| Crystal | Symmetry | Case | Theory | Result | experiment |
|---|---|---|---|---|---|
| A-type lanthanum(III) oxide | - | - | r2SCAN meta-GGA | volumetric mass density 6.59 g cm⁻³; energy above the lowest-energy combination of other phases -448 meV atom⁻¹; E_coh 6.96 eV per atom | density = 6.51 g/cm³ (theoretical full density), cohesive energy = 7.04 eV per atom |
| RhCd2 | P4/mmm, #123 | - | DFT (PBEsol) | phonon-limited electrical resistivity at room temperature in the lowest-resistivity direction 4.60 μΩ cm; ρ_max/ρ_min over crystal directions 1.98; electron-phonon resistivity at 77 K in the Ziman approximation 1.09 μΩ cm; phonon-limited temperature coefficient of resistivity α (300 K) 0.35 % per K; electron mean free time in the Drude model at room temperature 30.8 fs; PBEsol plasma energy 5.37 eV | - |
| defect chalcopyrite CdAl2Te4 | I-4, #82 | - | r2SCAN meta-GGA | mean refractive index change per unit pressure 26.38 10⁻³ per GPa; maximum stress-optic coefficient 41.82 per TPa; largest longitudinal-mode acousto-optic figure of merit 31.35 10⁻¹⁵ s³/kg; highest value of the Brillouin figure n⁷p²/(ρv) 782 10⁻⁹ m² s/kg | - |
| PdInSb | I4/mmm, #139 | - | r2SCAN meta-GGA | mean atomic volume 22.3 Å³ per atom | - |
| Mg2RhH7 | R-3m, #166 | - | r2SCAN meta-GGA | mean atomic volume 10.0 Å³ per atom | - |
| NaHg | I213, #199 | - | r2SCAN meta-GGA | formation energy from the elements -0.25 eV per atom | NaHg (Cmcm): formation enthalpy = -11 kcal/mol |
| Zr4PdZn | Cmmm | - | r2SCAN meta-GGA | volumetric mass density 7.33 g cm⁻³; energy above the lowest-energy combination of other phases 17 meV atom⁻¹; E_coh 5.06 eV per atom; electronic density of states at the Fermi level N(EF) 0.49 per eV per atom | - |
| NaCo2AuO4 | P-6m2, #187 | temperature: 300 | Boltzmann equation in PET-OMat, on a structure that the potential relaxed and DFT didn't | average phonon thermal conductivity at room temperature from Boltzmann transport with an ML potential 24.93 W m-1 K-1; largest principal value of the lattice thermal conductivity tensor at room temperature (machine learning interatomic potential, phonon BTE) 34.90 W m-1 K-1; κL along the lowest-κ direction at room temperature (MLIP, BTE) 4.98 W m-1 K-1; highest-to-lowest directional ratio of lattice thermal conductivity κl at room temperature obtained by solving the BTE with a machine learning potential (MLP) 7.00; isotropic average of κl at room temperature in the absence of isotopic disorder (MLFF-based Boltzmann transport calculation) 24.95 W m-1 K-1; mode-averaged relative phonon linewidth ⟨Γ/ω⟩ (MLFF + BTE, 300 K) 0.8 % | - |
| RhIr6Pt | Fm-3m | - | r2SCAN meta-GGA | mean atomic volume 14.3 Å³ per atom | - |
| LaBeGeH | P3m1, #156 | - | HSE06 hybrid DFT | mean atomic volume 15.8 Å³ per atom | - |
| GaTeCl | Pnnm | - | optB86b-vdW | volumetric mass density 4.47 g cm⁻³; energy above the lowest-energy combination of other phases -46 meV atom⁻¹ | GaTeCl (phase not stated): density = 4.17 g/cm³ |
| orthorhombic digallium triselenide | - | - | a calculation of effective masses (r²SCAN on HSE06's structure, without spin-orbit coupling) | mean hole effective mass mh* 0.88 m_0; DOS effective mass of electrons mde 0.18 m_0; m*e along the lightest axis 0.15 m_0; m*e along the heaviest axis 0.25 m_0; interband spacing to the next-higher band at the electron band edge 1.41 eV; m*_DOS,h 1.48 m_0 | - |